According to PBEsol on HSE06 geometries, the aluminum-sulfur pair (Al_Hf–S_O) in baddeleyite-type hafnia (charge 0, spin 1/2, on the O site with 3 Hf at a mean 2.08 Å, about C1 symmetry, nucleus: S with 1 Al at 2.25 Å, 1 O at 2.28 Å and 3 Hf at 2.56 to 3.02 Å, part of the defect and with the most spin) (remark: this charge is never the stable one) has a quadrupole coupling constant (QCC) eQV_zz/h for sulfur-33 of -28.6 MHz and a Voronoi spin population of the atom of 0.439 electrons.